Calculated properties

According to HSE, CaBa₃SbTe₂Cl (No. 71) has a formation energy from the elements of -1.84 eV/atom. At the HSE level, TaWAu8 (Cmmm) shows a formation energy from the elements of 0.08 eV/atom. According to GGA-PBEsol, TaNbCo10 (C2/m) has a formation energy from the elements of -0.09 eV/atom. At the rev-vdW-DF2 level, InRu₂Nb (No. 225) shows a formation energy from the elements of -0.22 eV/atom. At the GGA-PBEsol level, La₃GeTe₂ (No. 164) shows a formation energy from the elements of -1.38 eV/atom. At the DFT-LDA level, PdPt3Sn4 (Pm) (remark: doubtful: it includes the strain energy of another functional's geometry) shows a formation energy from the elements of -0.51 eV/atom. According to DFT-LDA, PdScSi (No. 194) (remark: doubtful: it includes the strain energy of another functional's geometry) has a formation energy from the elements of -0.97 eV/atom. At the HSE level, RuCaBa₂O₆ (No. 87) (remark: not the ground state) shows a formation energy from the elements of -2.18 eV/atom. At the r²SCAN level, ZrAlC2 (P4/mmm) shows a formation energy from the elements of -0.11 eV/atom. At the MACE-MPA-0 (machine-learned potential) level, InCuAg₂ (No. 25) (remark: doubtful: it relaxed to a cell whose proportions differ from the given one's by over 8%) shows a formation energy from the elements of 0.03 eV/atom. At the r²SCAN level, Cd₂GeSiAs₄ (No. 121) shows a formation energy from the elements of -0.10 eV/atom. According to RPA@r2SCAN, Ir₃V (No. 194) has a formation energy from the elements of -0.55 eV/atom. According to HSE, YSF (yttrium sulfide fluoride) (No. 129) has a formation energy from the elements of -2.88 eV/atom. According to PET-OMat-S (machine-learned potential), Li2SrTe2 (P-3m1) has a formation energy from the elements of -1.33 eV/atom. According to r²SCAN, Cu₂ScLaO₂Te₂ (No. 99) has a formation energy from the elements of -1.92 eV/atom. According to r2SCAN+SOC, PdMo₄Si₅ (No. 123) has a formation energy from the elements of -0.11 eV/atom. According to PET-OMat-S+D3(BJ) (machine-learned potential), CdRuSrH₆ (No. 160) has a formation energy from the elements of -0.32 eV/atom. According to BEEF-vdW, AlZn₂PdLa (No. 44) has a formation energy from the elements of -0.54 eV/atom. According to DFT-LDA, YCa₂Ba (No. 123) (remark: doubtful: it includes the strain energy of another functional's geometry) has a formation energy from the elements of 0.14 eV/atom. At the GGA-PBEsol level, Ag₃Ca₂ (No. 71) shows a formation energy from the elements of -0.29 eV/atom. At the PET-OMat-S (machine-learned potential) level, Ta2GeC (R3m) shows a formation energy from the elements of -0.49 eV/atom. According to SevenNet-0 (machine-learned potential), Ga₃In₂As₂Sb₃ (No. 160) has a formation energy from the elements of -0.17 eV/atom. According to MACE-MPA-0 (machine-learned potential), AuMoNbTa (No. 216) has a formation energy from the elements of 0.06 eV/atom. According to r2SCAN+rVV10, AlSiTe₃ (No. 162) has a formation energy from the elements of -0.33 eV/atom.